First-principles data

## HgCd$_{2}$SeS$_{2}$ (Cmc2$_{1}$), S-site vacancy, in the growth that favours it most
r2SCAN+rVV10 with HSE06 band edges results
remark: further charges may be stable
formation energy with the Fermi level at midgap: 1.45 eV

## Li$_{4}$TaNb$_{3}$O$_{12}$ (R3), Ta-site vacancy, in the growth that favours it most
r2SCAN with HSE06 band edges results
formation energy with the Fermi level at midgap: 5.66 eV

## Ru$_{3}$Al$_{2}$Si$_{3}$ (P$\bar{1}$), Si antisite on the Al site, site 2i at 0.42 0.67 0.06, in the growth that favours it most
r2SCAN with HSE06 band edges results
remark: further charges may be stable
formation energy with the Fermi level at midgap: 0.37 eV

## Cu$_{2}$CdSiTe$_{2}$S$_{2}$ (Fmm2), S-site N, in the growth that favours it most
r2SCAN with HSE06 band edges results
formation energy with the Fermi level at midgap: 2.73 eV